{"compound": "tetragonal Pd8 Pt1", "space_group": "I4/mmm", "method": "TASK", "DOS near E_F (about ±0.4 eV) [states/eV per atom]": 1.655}
{"compound": "hexagonal Hf1 N2 Zr1", "space_group": "P6̄m2", "system": "W(Hf) center, 1 in every 9 substituted", "method": "r²SCAN", "lattice parameter along the a axis [Å]": 3.145, "lattice constant c [Å]": 5.471, "⟨d⟩ from the doped site to its 6 NNs [Å]": 2.216, "relative change in volume per atom [%]": -0.961}
{"compound": "(112̄0)-oriented trigonal Al2 Co3 Cu1 surface", "space_group": "P3m1", "system": "d_slab = 7.8 Å", "method": "EAM (force field)", "surface energy per unit area [J/m²]": 1.66}
{"compound": "BaGa", "space_group": "I4/mmm", "system": "(100) surface, 11.0 Å film", "method": "GGA-PBEsol", "surface energy per unit area [J/m²]": 0.69}
{"compound": "La5PAs4", "space_group": "Immm", "system": "(100) surface, 8.6 Å film", "method": "r²SCAN", "electron affinity (EA) [eV]": 3.07}
{"compound": "(110)-oriented tetragonal Au1 Nb2 V1 surface", "space_group": "P4/mmm", "system": "d_slab = 9.1 Å", "method": "HSE06", "calculated bandgap energy [eV]": 0.00}
{"compound": "monoclinic Lu1 Nb2 O8 Y1", "space_group": "P2", "system": "neutral V(Nb) center (site 2 of 2), 24-atom cell, chemical potentials of the pure elements", "method": "SevenNet-l3i5+D3(BJ) (machine-learned potential)", "E_f [eV]": 16.28}
{"compound": "Cu4As", "space_group": "I4/m", "method": "N12", "formation enthalpy [eV per atom]": -0.03}
{"compound": "Pd3Ag", "space_group": "Pm-3m", "system": "(111) surface, 11.3 Å film", "method": "vdW-DF-cx", "remark": "doubtful", "DOS near E_F (about ±0.2 eV) [states/eV per atom]": 1.191}
{"compound": "TiPt2S2Se4", "space_group": "P-3m1", "system": "neutral Ti-on-Pt antisite, 36-atom cell, from the pure elements", "method": "rVV10", "E_f [eV]": -1.58}
{"compound": "monoclinic MoAs₂ (molybdenum diarsenide)", "space_group": "C2/m", "system": "Se(Mo) center, 1 in every 12 substituted", "method": "LDA", "DOS near E_F (about ±0.4 eV) [states/eV per atom]": 0.429}
{"compound": "tetragonal S1 V2", "space_group": "P4/nmm", "system": "ultrathin sheet, 2-layer stack", "method": "vdW-DF2", "calculated bandgap energy [eV]": 0.00}
{"compound": "tetragonal Mg3 Rh4 Ti1", "space_group": "P4/mmm", "system": "neutral V(Mg) center (site 1 of 3), 32-atom cell, chemical potentials of the pure elements", "method": "GGA-PBEsol", "E_f [eV]": 3.60}
{"compound": "monoclinic Ra1 S2", "space_group": "C2/c", "system": "As(S) center, 1 in every 16 substituted", "method": "GAM", "total spin magnetic moment of the cell [μB]": 0.999, "maximum local spin moment [μB]": 0.292}
{"compound": "In2Al3GaSe6", "space_group": "Cm", "method": "HSE06+D3", "theoretical density [g/cm3]": 4.365, "average nearest-neighbor distance [Å]": 2.465, "lattice parameter along the a axis [Å]": 17.29, "lattice parameter b [Å]": 3.830, "lattice constant c [Å]": 10.28, "lattice angle β of the conventional cell [deg]": 107.4}
{"compound": "hexagonal ScTe (scandium monotelluride)", "space_group": "P6₃/mmc", "system": "Br(Te) center (site 2 of 2), 1 in every 16 substituted", "method": "MS0", "DOS near E_F (about ±0.4 eV) [states/eV per atom]": 0.642}
{"compound": "(010)-oriented monoclinic Al1 In4 P2 Sb3 surface", "space_group": "Cm", "system": "d_slab = 6.5 Å", "method": "HSE06", "surface energy per unit area [J/m²]": 0.53}
{"compound": "ZrNi2", "space_group": "I4/mmm", "method": "PBEsol+DMFT", "largest persistent d-electron local moment in the paramagnet [μB]": 0.071, "largest instantaneous d-shell moment m_inst [μB]": 1.014, "quasiparticle mass enhancement": 1.274}
{"compound": "Pd5AuIn6", "space_group": "P2/m", "system": "(001) surface, 7.0 Å film", "method": "GGA-PBEsol", "vacuum work function [eV]": 4.52}
{"compound": "CoP2O7", "space_group": "C2", "system": "S substituting for O (site 1 of 4), 1 in 21", "method": "r²SCAN", "maximum local spin moment [μB]": 3.235}
{"compound": "B2 YIn", "space_group": "Pm3̄m", "system": "Hf(Y) center, 1 in every 16 substituted", "method": "r²SCAN", "substitutional energy [eV]": 1.45}
{"compound": "hexagonal BaIrO₃ (barium iridate)", "space_group": "P6₃mc", "system": "(112̄0) surface plane, d_slab = 11.4 Å", "method": "optB88-vdW", "remark": "doubtful: it includes the strain energy of another functional's geometry", "surface energy per unit area [J/m²]": 1.02}
{"compound": "trigonal Al3 Cu2 Pd1 Zr3", "space_group": "P31m", "system": "neutral Cu(Al) center, calculated in a cell of 27 atoms", "method": "rVV10", "DOS near E_F (about ±0.4 eV) [states/eV per atom]": 0.694}
{"compound": "(110)-oriented tetragonal C5 Hf1 Ta3 W1 surface", "space_group": "I4mm", "system": "d_slab = 6.7 Å", "method": "HSE12s", "remark": "doubtful: it includes the strain energy of another functional's geometry", "surface energy per unit area [J/m²]": 1.58}
{"compound": "WIr2In", "space_group": "P4/mmm", "system": "(110) surface, 16.1 Å film", "method": "r²SCAN+SOC", "calculated bandgap energy [eV]": 0.00}
{"compound": "δ-Pd₂Al₃", "system": "Ag(Pd) center, 1 in every 18 substituted", "method": "PET-OMat-S (machine-learned potential)", "substitutional energy [eV]": 1.79}
{"compound": "chalcopyrite zinc silicon arsenide", "system": "Hf(Zn) center, 10% Hf substitution", "lab value": "undoped ZnSiAs2 (chalcopyrite, I-42d): band gap = 1.74 eV (298 K, pseudodirect)", "method": "HSE06", "calculated max. energy gap near E_F [eV]": 0.963, "calculated E_LUMO − E_HOMO [eV]": 0.475, "total spin magnetic moment of the cell [μB]": 2, "maximum local spin moment [μB]": 0.845}
{"compound": "tetragonal Cu4 Li1 Zn4", "space_group": "I4/mmm", "method": "HSE06", "calculated bandgap energy [eV]": 0.00}
{"compound": "(100)-oriented monoclinic Ag1 S2 Y1 surface", "space_group": "C2/m", "system": "d_slab = 13.0 Å", "method": "GGA-PBEsol", "calculated direct gap E_g,dir [eV]": 1.897}
{"compound": "hexagonal P3 Sc4 Te1", "space_group": "P6₃/mmc", "system": "neutral V(P) center (site 1 of 2), 48-atom cell, chemical potentials of the pure elements", "method": "LDA", "remark": "doubtful: it includes the strain energy of another functional's geometry", "E_f [eV]": 3.65}
{"compound": "Y3Zn2Al3", "space_group": "Cmcm", "method": "r²SCAN+SOC", "DOS near E_F (about ±0.4 eV) [states/eV per atom]": 0.629}
{"compound": "MgSn2Sb2", "space_group": "Cmc21", "system": "(110) surface, 9.1 Å film", "method": "GGA-PBEsol", "remark": "doubtful", "DOS near E_F (about ±0.2 eV) [states/eV per atom]": 0.391}